Compound	Space group	Method	Remark	ΔHf [eV atom⁻¹]	experimental value
Cs2Mg2SbBi	P4mm	vdW-DF	-	-0.7	-
ordered Cs0.25Rb0.25Li0.5I	Imm2	r²SCAN+D3(BJ)-ATM	doubtful: it includes the strain energy of another functional's geometry	-1.8	-
ordered Hg0.6Zn0.4Te	Imm2	r²SCAN+D4	-	-0.3	-
MgPb4Se5	Immm	GGA-PBEsol	-	-0.7	-
AuHg2BSe2S2	Pmn2_1	HSE	-	-0.2	-
YIn4N5	I-4m2	r²SCAN+D3(BJ)-ATM	-	-0.4	-
Ru2Si	Fm-3m	HSE	-	-0.1	-
Ca2Rh3Co2B4	Fmmm	r²SCAN+rVV10	-	-0.5	-
TaFeIr2	I-4m2	MACE-MPA-0 (machine-learned potential)	not the ground state	-0.4	-
Y4Te3Se4	C2/m	LDA	doubtful: it includes the strain energy of another functional's geometry	-1.6	-
Pb6S3Se2Te	P3m1	LDA	doubtful: it includes the strain energy of another functional's geometry	-0.4	-
SrAc2S2H4	I4/mmm	PBEsol+D3(BJ)+SOC	-	-1.3	-
Ta2Nb2VN5	P-6m2	TM	doubtful: it includes the strain energy of another functional's geometry	-1.2	-
KNaSe	P4/nmm	MACE-MPA-0 (machine-learned potential)	-	-1.1	-
CoAl2	P-62m	GGA-PBEsol	-	-0.4	-
alpha-NaAlO2	R-3m	r²SCAN+D4	-	-2.9	NaAlO2 (Pna21): formation enthalpy = -1136 kJ/mol, or -2.9434 eV/atom (298 K)